Simulation summary

According to DFT (r2SCAN), ThZnSi (P63/mmc) has a mass density of 8.59 g/cm³, an energy relative to the most stable decomposition products of -90 meV per atom, an atomization energy per atom of 4.71 eV/atom and a density of states at the Fermi level of 0.21 per eV per atom.
At the linear response in r2SCAN level, Be (P-3m1) shows a λ of 0.12. In the lab, Be (P63/mmc) shows an electron–phonon coupling constant of 0.23 (by McMillan's formula, from measured Tc with mu* = 0.13).
At the r2SCAN, averaged at 300 K level, ScCr₃Se₄S₂ (P-1) shows a direction-averaged hole mass of 0.57 m0.
At the r2SCAN+rVV10 level, delta-yttrium dihydride shows a heat of formation of -0.82 eV/atom. Experimentally, YH2 (Fm-3m) has a formation enthalpy of -226 kJ/mol, or -0.782 eV/atom.
According to DFT (r2SCAN), SrGa₂As₂O₇ (R32) (remark: or more) has a m*e along the heaviest axis of 50 m0.
According to r2SCAN+rVV10, La₃Co (P-3m1) has an atomic volume of 31.4 Å³ per atom.
At the DFT (r2SCAN) level, Ba₂PbZrO₆ (R32) (remark: without LO-TO splitting) shows an ω_max(Γ) of 759 cm^-1.
According to DFT (r2SCAN), CaZrGeO₅ (P-1) has an average electron effective mass of 0.58 m0.
According to r2SCAN+rVV10, PdHfTe2 (P3m1) has a calculated bandgap energy of 0.33 eV.
At the DFT (r2SCAN) level, Pb₃Bi₂Se₆ (R-3m) shows an ion-clamped dielectric constant of 17.03.
According to r2SCAN+rVV10, for the best-conducting or the mean polarisation, LuIrSi (Pnma) has a first plasmon energy Ep (best-conducting or mean polarisation) of 19.21 eV.
At the DFT (PBEsol) level, LiSr2RhH6 (Fm-3m) shows a magnetization M of 0.00 μ_B/atom.